tetragonal AlAuS2 (space group P42/m) was studied in MACE-MPA-0 (machine-learned potential), where its compression modulus equals 8 GPa. trigonal WZnF6 (space group P312) was studied in DFT-PBEsol, where its compression modulus equals 57 GPa. orthorhombic Cu4Ra2AsP3 (space group Amm2) was studied in PET-MAD-S 1.6 (machine-learned potential), where its compression modulus equals 55 GPa. Within MACE-MPA-0 (machine-learned potential), monoclinic Sn4Pt3 (space group C2/m) is found to have a compression modulus of 92 GPa.